Calculated properties

[DFT (PBEsol)] YbLaH₂O₄ (Pm) (remark: doubtful: the cell and its end members may not have kept one structure): mixing enthalpy with respect to P21/m YbHO₂ and P21/m LaHO₂ = 27.13 meV atom⁻¹